Calculated properties

Task: estimate the r2SCAN's bands fitted to HSE06's (with spin-orbit coupling) result for U2V2O11 [P21/c].
Answer: band-gap energy of the bands employed, from HSE06 with spin-orbit coupling (SOC) 3.94 eV

Q: What does r2SCAN+rVV10 give for Ho2O3 [Ia-3]?
A: The modulus of rigidity is 70 GPa and the Young modulus is 183 GPa.
In the lab, it shows a shear modulus of 66.9 GPa (ceramic, 298 K, extrapolated to zero porosity) and a Young's modulus of 172 GPa (ceramic, 298 K, extrapolated to zero porosity).